First-principles data

* Ti3FeAl4 (P4/mmm): PET-OMat-S (machine-learned potential) Hill-averaged shear modulus G_H 71.70 GPa, Young's modulus E in the Hill approximation 178.5 GPa, elastic modulus C11 191.6 GPa, elastic modulus C12 72.58 GPa, elastic modulus C13 90.35 GPa, elastic modulus C33 161.2 GPa
* HfZrCSi (Pmn21): PET-MAD-S 1.6 (machine-learned potential) Hill-averaged shear modulus G_H 75.73 GPa, Young's modulus E in the Hill approximation 186.7 GPa, isotropic Poisson ratio (VRH) 0.232, longitudinal acoustic velocity (polycrystalline average) 5.292 km s⁻¹, isotropic aggregate V_S 3.125 km s⁻¹, elastic-constant Debye temperature T_D 404.2 K
* Ga3AlSb3As (Cm): PET-OMAD-S (machine-learned potential) Hill-averaged shear modulus G_H 29.51 GPa, Young's modulus E in the Hill approximation 74.33 GPa, isotropic Poisson ratio (VRH) 0.260, Vickers hardness (empirical model) 4.456 GPa, longitudinal acoustic velocity (polycrystalline average) 4.192 km s⁻¹, isotropic aggregate V_S 2.389 km s⁻¹
* GaCoF6 (R-3): MACE-MPA-0 (machine-learned potential) Hill-averaged shear modulus G_H 42.24 GPa, Young's modulus E in the Hill approximation 95.30 GPa, elastic modulus C11 91.30 GPa, elastic modulus C12 -1.59 GPa, elastic modulus C13 28.82 GPa, elastic modulus C33 97.49 GPa
* RbKMgH4 (I4mm): PBEsol+D4 Hill-averaged shear modulus G_H 16.99 GPa, Young's modulus E in the Hill approximation 41.02 GPa, elastic modulus C11 50.09 GPa, elastic modulus C12 14.11 GPa, elastic modulus C13 10.42 GPa
* LaGdLu2Co4Si4 (Imm2): MACE-MPA-0 (machine-learned potential) Hill-averaged shear modulus G_H 47.14 GPa, Young's modulus E in the Hill approximation 120.8 GPa, frequency of the highest optical mode at Γ in the computed cell 331.4 cm^-1, energy of mixing ΔE_mix (reference states: LaLuCo2Si2 and GdLuCo2Si2, both in space group Imma) 5.438 meV/atom, isotropic Poisson ratio (VRH) 0.281, longitudinal acoustic velocity (polycrystalline average) 4.472 km s⁻¹
* Ti2NiB2 (P4/mbm): SevenNet-0 (machine-learned potential) Hill-averaged shear modulus G_H 93.73 GPa, Young's modulus E in the Hill approximation 248.0 GPa, elastic modulus C11 308.0 GPa, elastic modulus C12 209.9 GPa, elastic modulus C13 193.8 GPa, elastic modulus C33 292.2 GPa
* Ca2RhNi2 (Immm): PET-OMat-S (machine-learned potential) Hill-averaged shear modulus G_H 34.54 GPa, Young's modulus E in the Hill approximation 90.11 GPa, isotropic Poisson ratio (VRH) 0.304, longitudinal acoustic velocity (polycrystalline average) 4.799 km s⁻¹, isotropic aggregate V_S 2.545 km s⁻¹, elastic-constant Debye temperature T_D 319.0 K